Computed values

At the MS2 level, V3Cr [Fm-3m] shows a density of states within about 0.2 eV of the Fermi level of 1.484 states/eV per atom and a mean Fermi velocity of 3.811 10⁵ m/s. According to r²SCAN, BaIr2Sn2 [I4/mmm] has a density of states within about 0.2 eV of the Fermi level of 0.285 states/eV per atom. At the r²SCAN level, Ta4Nb3 [I4/mmm] shows a density of states within about 0.2 eV of the Fermi level of 1.393 states/eV per atom. At the HSE06 level, Ca2P [Pnnm] (cell parameters taken from Sr2P) shows a density of states within about 0.2 eV of the Fermi level of 0.681 states/eV per atom. At the HSE12 level, CaZnGe [F-43m] (cell parameters taken from CaZnSn) shows a density of states within about 0.2 eV of the Fermi level of 0.039 states/eV per atom. According to r²SCAN, In2SnPb [I-4m2] has a density of states within about 0.2 eV of the Fermi level of 0.523 states/eV per atom. At the GGA-PBEsol level, Fe5SiAs [P4/mmm] shows a density of states within about 0.2 eV of the Fermi level of 1.106 states/eV per atom, a spin polarisation near the Fermi level of -67.96 % and a largest spin moment on one atom of 2.293 μB. According to HSE06, ZnIn2 [I4/mcm] (cell parameters taken from AgIn2) has a density of states within about 0.2 eV of the Fermi level of 0.377 states/eV per atom. According to HISS, Zr2Ti2GeSi [P4mm] (-1% isotropic strain within the (001) plane) has a density of states within about 0.2 eV of the Fermi level of 0.644 states/eV per atom, an energy relative to the unstrained cell of 2.593 meV/atom and a mean in-plane stress, positive in tension of -2.239 GPa. According to GGA-PBEsol, NbTiAl [Imma] (on the lattice of NbVAl) has a density of states within about 0.2 eV of the Fermi level of 0.871 states/eV per atom, a Drude plasma energy (mean over directions) of 3.997 eV and a resistivity times mean free path, ρλ (mean over directions) of 10.54 10⁻¹⁶ Ω m². According to r²SCAN, HfTiMoPd [F-43m] has a density of states within about 0.2 eV of the Fermi level of 0.405 states/eV per atom, a mean Fermi velocity of 3.981 10⁵ m/s, a Drude plasma energy (mean over directions) of 3.391 eV and a resistivity times mean free path, ρλ (mean over directions) of 18.92 10⁻¹⁶ Ω m². According to HSE06, FeCd2Ag [P4/mmm] (+3% biaxial strain in (001), no Poisson relaxation) has a density of states within about 0.2 eV of the Fermi level of 0.333 states/eV per atom, a spin polarisation near the Fermi level of -29.86 %, a largest spin moment on one atom of 3.457 μB, an energy relative to the unstrained cell of 15.16 meV/atom and a mean in-plane stress, positive in tension of 3.903 GPa. According to WC, TiZrTa2Ge2 [I4mm] has a density of states within about 0.2 eV of the Fermi level of 0.524 states/eV per atom. According to r2SCAN+SOC, Pt3Pd [I4/mmm] (+3% biaxial strain in (001), no Poisson relaxation) has a density of states within about 0.2 eV of the Fermi level of 1.719 states/eV per atom, a mean Fermi velocity of 2.603 10⁵ m/s, an energy relative to the unstrained cell of 40.37 meV/atom and a mean in-plane stress, positive in tension of 13.03 GPa. At the GGA-PBEsol level, TiSnPtSe6 [P3m1] shows a density of states within about 0.2 eV of the Fermi level of 0.203 states/eV per atom. At the optB86b-vdW level, ScNi4Pb [Cmmm] shows a density of states within about 0.2 eV of the Fermi level of 0.926 states/eV per atom. According to HSE06, IrIn2 [Fm-3m] has a density of states within about 0.2 eV of the Fermi level of 0.401 states/eV per atom and a mean Fermi velocity of 10.36 10⁵ m/s. According to r²SCAN, Ta3Ni [Pm-3n] (on the lattice of Ta3Pd) has a density of states within about 0.2 eV of the Fermi level of 0.979 states/eV per atom and a largest spin moment on one atom of 0.000 μB. According to LDA, Nb3RuMo4 [P4/mmm] has a density of states within about 0.2 eV of the Fermi level of 0.946 states/eV per atom. At the vdW-DF2 level, PdNi8 [I4/mmm] shows a density of states within about 0.2 eV of the Fermi level of 1.796 states/eV per atom, a spin polarisation near the Fermi level of -80.97 % and a largest spin moment on one atom of 0.664 μB. According to r2SCAN+D3(BJ), Sr2CuO4 [I4/mmm] has a density of states within about 0.2 eV of the Fermi level of 0.306 states/eV per atom. At the WC level, CdTlSbTe [R3m] shows a density of states within about 0.2 eV of the Fermi level of 0.053 states/eV per atom. According to HSE06, La4Ag3Zn [P4/mmm] has a density of states within about 0.2 eV of the Fermi level of 0.835 states/eV per atom. At the r2SCAN+rVV10 level, Rb2In2PbSn [P4mm] (+5.4% shear, axes [001] and [110]) (remark: doubtful) shows a density of states within about 0.2 eV of the Fermi level of 0.173 states/eV per atom. According to r2SCAN+rVV10, La2CoGe [R3m] has a density of states within about 0.2 eV of the Fermi level of 0.970 states/eV per atom and a mean Fermi velocity of 2.192 10⁵ m/s. At the HSE06 level, Sr2NiCuSb2 [P-6m2] (-2.4% isotropic strain within the (0001) plane) shows a density of states within about 0.2 eV of the Fermi level of 0.191 states/eV per atom, an energy relative to the unstrained cell of 15.51 meV/atom and a mean in-plane stress, positive in tension of -4.219 GPa. According to HSE06, SnSTe [C2/m] has a density of states within about 0.2 eV of the Fermi level of 0.120 states/eV per atom. According to vdW-DF, SrLaPt2Ga2 [P-3m1] has a density of states within about 0.2 eV of the Fermi level of 0.616 states/eV per atom. According to v2-sregTM, Rh2CuAl [P4/mmm] has a density of states within about 0.2 eV of the Fermi level of 0.979 states/eV per atom and a mean Fermi velocity of 2.863 10⁵ m/s. At the r2SCAN+SOC level, L12 Pt3Cd shows a density of states within about 0.2 eV of the Fermi level of 0.880 states/eV per atom. At the LDA level, L21 ScNi2Sn shows a density of states within about 0.2 eV of the Fermi level of 0.649 states/eV per atom and a mean Fermi velocity of 3.764 10⁵ m/s. At the HISS level, Ba2Cd6BiSb [Amm2] shows a density of states within about 0.2 eV of the Fermi level of 0.186 states/eV per atom.